{"formula": "Sn2S2SeTe", "sg": "P3m1", "case": "-0.5% uniaxial strain along [1-100]", "xc": "r2SCAN+D3(BJ)", "mean ε_trans [%]": 0.154}
{"formula": "Zn2STe", "sg": "#115", "case": "+0.8% axial strain in the [001] direction", "xc": "DFT (r2SCAN)", "mean ε_trans [%]": -0.280}
{"formula": "NiPtAl2", "sg": "P4/mmm", "case": "+0.8% uniaxial strain along [001]", "xc": "DFT (r2SCAN)", "mean ε_trans [%]": -0.337}
{"formula": "Ba2CoGa", "sg": "#160", "case": "+0.5% axial strain in the [11-20] direction", "xc": "DFT (r2SCAN)", "mean ε_trans [%]": -0.203}
{"formula": "SnSb2Te4", "sg": "#166", "case": "-1.5% axial strain in the [1-100] direction", "xc": "r2SCAN+rVV10", "mean ε_trans [%]": 0.523}
{"formula": "Hf2ZrRh", "sg": "#123", "case": "-0.8% axial strain in the [110] direction", "xc": "DFT (r2SCAN)", "mean ε_trans [%]": 0.298}
{"formula": "MoN", "sg": "P63/mmc", "case": "+1.5% uniaxial strain along [0001]", "xc": "DFT (r2SCAN)", "mean ε_trans [%]": -0.353}
{"formula": "TiAuIn2", "sg": "#123", "case": "-2.4% axial strain in the [001] direction", "xc": "DFT (r2SCAN)", "mean ε_trans [%]": 0.889}
{"formula": "Sr2FeO2F2", "sg": "#139", "case": "-3.6% axial strain in the [110] direction", "xc": "DFT (r2SCAN)", "mean ε_trans [%]": 0.876}
{"formula": "Ra2AsI", "sg": "#166", "case": "-3% axial strain in the [11-20] direction", "xc": "DFT (r2SCAN)", "mean ε_trans [%]": 0.886}
{"formula": "w-boron nitride", "sg": "#186", "case": "-1.5% axial strain in the [11-20] direction", "xc": "DFT (r2SCAN)", "mean ε_trans [%]": 0.138}
{"formula": "NbMoS3Se", "sg": "#156", "case": "+1.5% axial strain in the [11-20] direction", "xc": "r2SCAN+D3(BJ)", "mean ε_trans [%]": -0.327}
{"formula": "Sn6Si3Ge", "sg": "R3m", "case": "+1% uniaxial strain along [11-20]", "xc": "DFT (r2SCAN)", "mean ε_trans [%]": -0.257}
{"formula": "SrCu2O2", "sg": "#141", "case": "-0.8% axial strain in the [110] direction", "xc": "DFT (r2SCAN)", "mean ε_trans [%]": 0.243}
{"formula": "4H-SnS2", "sg": "P63mc", "case": "-2.4% uniaxial strain along [11-20]", "xc": "r2SCAN+D3(BJ)", "mean ε_trans [%]": 0.617}
{"formula": "Ga4Al3PAs6", "sg": "#160", "case": "-1.5% axial strain in the [0001] direction", "xc": "hybrid DFT (HSE06)", "mean ε_trans [%]": 0.289}
{"formula": "Zr3S2Se4", "sg": "R3", "case": "+2% uniaxial strain along [0001]", "xc": "r2SCAN+D3(BJ)", "mean ε_trans [%]": -0.094}
{"formula": "BaLa2SnO6", "sg": "R3", "case": "-1.5% uniaxial strain along [0001]", "xc": "DFT (r2SCAN)", "mean ε_trans [%]": 0.337}
{"formula": "Ta3In", "sg": "#123", "case": "+1.6% axial strain in the [001] direction", "xc": "DFT (r2SCAN)", "mean ε_trans [%]": -0.482}
{"formula": "MgCd2Hg2Se5", "sg": "I-4m2", "case": "-1.2% uniaxial strain along [110]", "xc": "hybrid DFT (HSE06)", "mean ε_trans [%]": 0.497}
{"formula": "Hg5Se2Te3", "sg": "#160", "case": "-0.75% axial strain in the [1-100] direction", "xc": "DFT (r2SCAN)", "mean ε_trans [%]": 0.281}
{"formula": "ilmenite-type zinc metatitanate", "sg": "#148", "case": "+1.5% axial strain in the [0001] direction", "xc": "DFT (r2SCAN)", "mean ε_trans [%]": -0.320}
{"formula": "BeZnSe2", "sg": "#160", "case": "+3% axial strain in the [0001] direction", "xc": "DFT (r2SCAN)", "mean ε_trans [%]": -0.625}
{"formula": "Mg2CdZnO4", "sg": "#166", "case": "+3% axial strain in the [0001] direction", "xc": "DFT (PBEsol)", "mean ε_trans [%]": -0.725}
{"formula": "InGaAlAs3", "sg": "#156", "case": "+1.5% axial strain in the [0001] direction", "xc": "DFT (r2SCAN)", "mean ε_trans [%]": -0.300}
{"formula": "HfSeTe", "sg": "#156", "case": "+2.4% axial strain in the [11-20] direction", "xc": "r2SCAN+D3(BJ)", "mean ε_trans [%]": -0.458}
{"formula": "Mg6NiPtPd4", "sg": "#139", "case": "+1.6% axial strain in the [001] direction", "xc": "DFT (r2SCAN)", "mean ε_trans [%]": -0.593}
{"formula": "MgZnO2", "sg": "P4/mmm", "case": "-1.5% uniaxial strain along [110]", "xc": "DFT (r2SCAN)", "mean ε_trans [%]": 0.486}
{"formula": "chalcopyrite magnesium silicon phosphide", "sg": "#122", "case": "+2% axial strain in the [110] direction", "xc": "DFT (r2SCAN)", "mean ε_trans [%]": -0.767}
{"formula": "B2PSb", "sg": "#160", "case": "+1.5% axial strain in the [0001] direction", "xc": "DFT (r2SCAN)", "mean ε_trans [%]": -0.162}
{"formula": "In7N2P4As", "sg": "R3m", "case": "-0.75% uniaxial strain along [11-20]", "xc": "DFT (r2SCAN)", "mean ε_trans [%]": 0.224}
{"formula": "AlBAs2", "sg": "#160", "case": "-1% axial strain in the [1-100] direction", "xc": "DFT (r2SCAN)", "mean ε_trans [%]": 0.183}